Q: What does DFT (r2SCAN) give for rhombohedral La$_{6}$CoRu (R-3)?
A: The Ru 4d orbital occupancy per atom is 7.4 and the centroid of the occupied Ru 4d PDOS (E$_{F}$ = 0) is -2.30 eV.